We ran PBEsol on an isolated sheet of MnSbTe (remark: doubtful) and found that its electron work function is 4.41 eV.
When a (110)-oriented Ta$_{9}$Nb$_{2}$ surface (C2/m) (8.9 Å thick) is calculated with LDA, the electron work function is 4.34 eV.
When the (100) surface of Hf2Ni2Sn (P42/mnm) (10.5 Å film) is calculated with PBEsol, the electron work function is 3.87 eV.
When a (010)-oriented Au$_{3}$Ag$_{4}$ surface (Immm) (6.1 Å thick) is calculated with HSE06, the electron work function is 4.48 eV.
We ran PBEsol on a (110)-oriented Pd$_{3}$Se surface (Cmcm) (13.6 Å thick) and found that its electron work function is 4.95 eV.
We ran vdW-DF-cx on a (010)-oriented Pd$_{4}$Te surface (Fdd2) (13.2 Å thick) and found that its electron work function is 4.62 eV.
We ran vdW-DF-cx on a thin film exposing the (110) face of TiRuRhZn (thickness of about 8 Å, with substitution of the outermost Rh by Ir) and found that its electron work function is 4.35 eV.
We ran HISS on a (11-20)-oriented PdPt$_{2}$NiGe$_{2}$ surface (P3m1) (4.0 Å thick) and found that its electron work function is 4.94 eV.
When a (010)-oriented LaScC surface (Pmmn) (13.7 Å thick) is calculated with vdW-DF3-opt1, the electron work function is 2.92 eV.
We ran HISS on a (100)-oriented K$_{2}$NaCdF$_{6}$ surface (I4/m) (9.0 Å thick) and found that its electron work function is 9.37 eV.
When the (100) surface of ThCr2Si2-type SrCo2Si2 (I4/mmm) (7.8 Å film) is calculated with r2SCAN, the electron work function is 3.83 eV.
We ran PBEsol on a (110)-oriented Fe$_{5}$Pt$_{4}$Ni surface (Pmmm) (6.5 Å thick) and found that its electron work function is 5.14 eV.
We ran r²SCAN+rVV10 on a (10-10)-oriented RuIr surface (P-3m1) (9.4 Å thick) and found that its electron work function is 5.22 eV.
When a (100)-oriented CaIr$_{2}$In$_{7}$ surface (I4/mmm) (9.1 Å thick) is calculated with PBEsol, the electron work function is 4.10 eV.
We ran r2SCAN on a (11-20)-oriented Pd$_{2}$In$_{3}$ surface (P-3m1) (4.5 Å thick) and found that its electron work function is 4.42 eV.
We ran PBEsol+SOC on the (100) surface of ZrTa2C (Cmmm) (7.2 Å film) and found that its electron work function is 4.40 eV.